DFT results

1. V2IClF4 (space group Pmma): r2SCAN+U+rVV10 (remark: the magnetic order is undecided) net spin moment 0.50 μB/atom